BaInSb (space group P3m1, trigonal) was studied in PET-MAD-S 1.6 (machine-learned potential), where its shear modulus (Hill average) equals 15.76 GPa, its Young's modulus (Hill average) equals 40.99 GPa, its elastic constant C11 equals 62.94 GPa, its elastic constant C12 equals 20.94 GPa, its elastic constant C13 equals 27.58 GPa and its elastic constant C33 equals 37.28 GPa. Within MACE-MPA-0 (machine-learned potential), ordered PbGeSe0.5Te1.5 (space group R-3m, rhombohedral) is found to have a shear modulus (Hill average) of 23.98 GPa, a Young's modulus (Hill average) of 60.95 GPa, an elastic constant C11 of 74.52 GPa, an elastic constant C12 of 22.12 GPa, an elastic constant C13 of 35.78 GPa and an elastic constant C33 of 62.75 GPa. HfMoB4 (space group P6/mmm, hexagonal) was studied in PET-OMAD-S (machine-learned potential), where its shear modulus (Hill average) equals 185.3 GPa, its Young's modulus (Hill average) equals 448.6 GPa, its elastic constant C11 equals 538.9 GPa, its elastic constant C12 equals 88.56 GPa, its elastic constant C13 equals 184.4 GPa and its elastic constant C33 equals 348.1 GPa. Within MACE-MPA-0 (machine-learned potential), Mg2Hg2STe3 (space group R3m) is found to have a shear modulus (Hill average) of 14.67 GPa, a Young's modulus (Hill average) of 38.92 GPa, an elastic constant C11 of 63.32 GPa, an elastic constant C12 of 30.70 GPa, an elastic constant C13 of 21.15 GPa and an elastic constant C33 of 65.00 GPa. Al3BN2P2 (space group P-4m2, tetragonal) was studied in DFT-PBEsol, where its shear modulus (Hill average) equals 88.84 GPa, its Young's modulus (Hill average) equals 222.8 GPa, its elastic constant C11 equals 284.9 GPa, its elastic constant C12 equals 51.67 GPa and its elastic constant C13 equals 119.3 GPa. Within MACE-MPA-0 (machine-learned potential), Mg3Sc2Ru (space group P4/mmm, tetragonal) is found to have a shear modulus (Hill average) of 29.83 GPa, a Young's modulus (Hill average) of 74.98 GPa, an elastic constant C11 of 127.5 GPa, an elastic constant C12 of 23.85 GPa, an elastic constant C13 of 38.87 GPa and an elastic constant C33 of 48.60 GPa. ordered HgS0.2Se0.6Te0.2 (space group R3m, rhombohedral) was studied in PET-MAD-S 1.6 (machine-learned potential), where its shear modulus (Hill average) equals 13.08 GPa, its Young's modulus (Hill average) equals 35.79 GPa, its elastic constant C11 equals 67.22 GPa, its elastic constant C12 equals 35.33 GPa, its elastic constant C13 equals 31.44 GPa and its elastic constant C33 equals 74.66 GPa. Hf2TiS4Se2 (space group Cm) was studied in SevenNet-0+D3(BJ) (machine-learned potential), where its shear modulus (Hill average) equals 25.12 GPa, its Young's modulus (Hill average) equals 63.23 GPa and its Poisson's ratio (Hill average) equals 0.259. Within DFT-PBEsol, Ca3Al2Se6 (space group R3, rhombohedral) is found to have a shear modulus (Hill average) of 10.85 GPa, a Young's modulus (Hill average) of 28.19 GPa, an elastic constant C11 of 34.55 GPa, an elastic constant C12 of 17.34 GPa, an elastic constant C13 of 14.14 GPa and an elastic constant C33 of 53.02 GPa. Within DFT-PBEsol, KGaO2 (space group P63/mmc) is found to have a shear modulus (Hill average) of 60.56 GPa, a Young's modulus (Hill average) of 155.3 GPa, an elastic constant C11 of 214.8 GPa, an elastic constant C12 of 100.2 GPa and an elastic constant C13 of 50.39 GPa. Within PET-OMat-S (machine-learned potential), ordered Hf0.5Ti1.5Zn (space group P4mm, tetragonal) is found to have a shear modulus (Hill average) of 49.08 GPa, a Young's modulus (Hill average) of 127.2 GPa, an elastic constant C11 of 158.9 GPa, an elastic constant C12 of 62.32 GPa, an elastic constant C13 of 91.63 GPa and an elastic constant C33 of 126.0 GPa. YSi2TaO8 (space group I-4m2) was studied in PET-OMAD-S (machine-learned potential), where its shear modulus (Hill average) equals 96.73 GPa, its Young's modulus (Hill average) equals 251.8 GPa, its elastic constant C11 equals 398.1 GPa, its elastic constant C12 equals 56.77 GPa, its elastic constant C13 equals 135.7 GPa and its elastic constant C33 equals 477.9 GPa. LiAgGa2Te4 (space group I-4, tetragonal) was studied in MACE-MPA-0 (machine-learned potential), where its shear modulus (Hill average) equals 13.11 GPa, its Young's modulus (Hill average) equals 34.29 GPa, its elastic constant C11 equals 39.43 GPa, its elastic constant C12 equals 22.97 GPa, its elastic constant C13 equals 25.46 GPa and its elastic constant C33 equals 41.90 GPa. Li2YAlSeS3 (space group Pm, monoclinic) was studied in PET-OMat-S+D3(BJ) (machine-learned potential), where its shear modulus (Hill average) equals 35.84 GPa, its Young's modulus (Hill average) equals 88.85 GPa, its Poisson's ratio (Hill average) equals 0.239, its longitudinal speed of sound in a polycrystal equals 5.468 km/s, its transverse speed of sound in a polycrystal equals 3.200 km/s and its elastic Debye temperature equals 402.5 K. In2Ga5N7 (space group I-4m2) was studied in PET-OMAD-S (machine-learned potential), where its shear modulus (Hill average) equals 78.45 GPa, its Young's modulus (Hill average) equals 202.8 GPa, its elastic constant C11 equals 293.9 GPa, its elastic constant C12 equals 62.19 GPa, its elastic constant C13 equals 131.8 GPa and its elastic constant C33 equals 229.6 GPa. Within rVV10, HfRuIBr5 (space group Cm, monoclinic) is found to have a shear modulus (Hill average) of 9.05 GPa, a Young's modulus (Hill average) of 23.20 GPa, a highest zone-centre vibration of the computed cell of 233.8 cm⁻¹ and a Poisson's ratio (Hill average) of 0.281.